First-principles data

LAK gives BaCaIrAgN (space group Imma) (remark: doubtful: it includes the strain energy of another functional's geometry) a formation energy referenced to the P4/mmm phases of Ba2IrAgN and Ca2IrAgN of 72.57 meV/atom.